Computed values

Ti2HgBr4 (C2/m), (010) surface, 5.2 Å film by hybrid DFT (HSE06) -> electron affinity 3.16 eV
AgCuIn2Te4 (I-42m), (100) surface, 12.6 Å film by DFT-PBEsol -> electron affinity 4.80 eV
AgAlTe2 (silver aluminum ditelluride), thin (010)-oriented layer, film thickness ~9 Å, {110}-oriented with respect to the parent cubic axes, S in place of the outermost Te by DFT (r2SCAN) -> electron affinity 4.13 eV
ordered Sn0.5Ge0.25Si0.25(010) surface (Pm), d_slab = 10.6 Å, hydrogen termination by DFT-PBEsol -> electron affinity 3.64 eV